{"formula": "TaN", "sg": "P63/mmc", "xc": "r²SCAN+rVV10", "average DOS within approximately ±0.2 eV of the Fermi level [states/eV per atom]": 0.243, "mean carrier speed at the Fermi energy [10⁵ m/s]": 5.007}
{"formula": "HfMoN2", "sg": "P-6m2", "case": "(0001) biaxial strain, ε = -3%", "xc": "GGA-PBE", "average DOS within approximately ±0.2 eV of the Fermi level [states/eV per atom]": 0.352, "mean carrier speed at the Fermi energy [10⁵ m/s]": 4.635, "strain energy [meV/atom]": 43.10, "average of the two in-plane principal stresses (tension taken as positive) [GPa]": -19.49}
{"formula": "Al2B2N3P", "sg": "P-6m2", "xc": "DFT-LDA", "remark": "doubtful", "average DOS within approximately ±0.2 eV of the Fermi level [states/eV per atom]": 0.087}
{"formula": "HfTiSi4", "sg": "Amm2", "case": "+1.5% [100] uniaxial strain, lateral dimensions fixed", "xc": "GGA-PBE", "average DOS within approximately ±0.2 eV of the Fermi level [states/eV per atom]": 0.244, "strain energy [meV/atom]": 2.933, "stress along the uniaxial loading direction (positive for tension) [GPa]": 4.167}
{"formula": "Fe4STe3", "sg": "Pmm2", "case": "(100) biaxial strain, ε_∥ = +2%, ε_⊥ = 0", "xc": "GGA-PBEsol", "remark": "doubtful", "average DOS within approximately ±0.2 eV of the Fermi level [states/eV per atom]": 0.774, "DOS spin polarization near E_F [%]": -13.80, "largest single-site spin moment (m_max) [Bohr magnetons]": 2.004, "strain energy [meV/atom]": 2.249, "average of the two in-plane principal stresses (tension taken as positive) [GPa]": 1.000}
{"formula": "KScNb2O6", "sg": "P4/mmm", "xc": "SCAN", "average DOS within approximately ±0.2 eV of the Fermi level [states/eV per atom]": 0.495}
{"formula": "SnMoSe2Te2", "sg": "P-6m2", "xc": "SCAN", "average DOS within approximately ±0.2 eV of the Fermi level [states/eV per atom]": 0.288}
{"formula": "Cs2AuBiI6", "sg": "P4/mmm", "xc": "GGA-PBEsol", "remark": "doubtful", "average DOS within approximately ±0.2 eV of the Fermi level [states/eV per atom]": 0.136}